First-principles data

Formula & System & Theory & Remark & E$_{pot}$ relative to the resting slab plus the isolated projectile [eV] \\
\hline
graphite(0001) & one impact of a neutral 14 eV Ar atom, incident at 45° from the normal, on a line that passes 1.47 Å from C at the top and 0.92 Å from C at the top, slab at 0 K, at the moment of the greatest force on the projectile & r2SCAN+rVV10 on r2SCAN geometries & not checked against measurements; one trajectory, not a mean & 4.56 \\
bare Pt(111) & one impact of a neutral 6.8 eV Xe atom, incident at 45° from the normal, on a line that passes 1.09 Å from Pt at the top and 1.00 Å from Pt at the top, slab at 0 K, at the moment of the greatest force on the projectile & r2SCAN+rVV10 on r2SCAN geometries & not checked against measurements; one trajectory, not a mean & 2.76 \\
clean W(100) surface & one impact of a neutral 8 eV He atom, incident along the normal, on a line that passes 1.18 Å from W at the top and 1.79 Å from W at the top, slab at 0 K, at the moment of the greatest force on the projectile & r2SCAN & not checked against measurements; one trajectory, not a mean & 4.92 \\
clean Si(100) surface with the p(2×2) buckled-dimer reconstruction & one impact of a neutral 25 eV Ar atom, incident along the normal, on a line that passes 1.79 Å from Si at the top and 0.84 Å from Si 1.4 Å below the top, slab at 0 K, at the moment of the greatest force on the projectile & r2SCAN+rVV10 on r2SCAN geometries & not checked against measurements; one trajectory, not a mean & 8.70 \\
clean Cu(111) surface & one impact of a neutral 15 eV Ar atom, incident along the normal, aimed at a point 0.1 Å from the highest Cu atom, on a line that passes 0.10 Å from Cu at the top and 1.36 Å from Cu 2.1 Å below the top, slab at 0 K, at the moment of the greatest force on the projectile & r2SCAN+rVV10 on r2SCAN geometries & not checked against measurements; one trajectory, not a mean & 9.85 \\
bare monoclinic HfO2(-111) & one impact of a neutral 5 eV H atom, incident along the normal, aimed at a point 0.1 Å from the highest Hf atom, on a line that passes 1.69 Å from O at the top and 0.10 Å from Hf 0.9 Å below the top, slab at 0 K, at the moment of the greatest force on the projectile & RPBE on r2SCAN geometries & not checked against measurements; one trajectory, not a mean & 5.12 \\
monolayer of MoS2 & one impact of a neutral 15 eV Ar atom, incident along the normal, aimed at a point 0.1 Å from the highest Mo atom, on a line that passes 1.77 Å from S at the top and 1.80 Å from S at the top, slab at 0 K, at the moment of the greatest force on the projectile & r2SCAN & not checked against measurements; one trajectory, not a mean & 9.02 \\
clean Ru(0001) surface & one impact of a neutral 25 eV Ar atom, incident along the normal, aimed at a point 0.1 Å from the highest Ru atom, on a line that passes 0.10 Å from Ru at the top and 1.48 Å from Ru 2.0 Å below the top, slab at 0 K, at the moment of the greatest force on the projectile & r2SCAN+rVV10 on r2SCAN geometries & not checked against measurements; one trajectory, not a mean & 18.62 \\